Simulation summary

## La₃YAl₂O₉ (space group P3m1, no. 156)
MACE-MPA-0 (machine-learned potential) results
volume per atom: 13.7 Å³ per atom

## In₃GaN₃Sb (space group P3m1, no. 156), under uniaxial strain of +1.5% in the [0001] direction
rev-vdW-DF2 results
volume per atom: 18.8 Å³ per atom

## NiPtSe₂ (space group Pnnm, no. 58)
PBEsol results
volume per atom: 16.7 Å³ per atom

## ordered Sr₀.₅Ca₀.₅AuSi (space group P3̄m1, no. 164)
PBEsol results
volume per atom: 22.9 Å³ per atom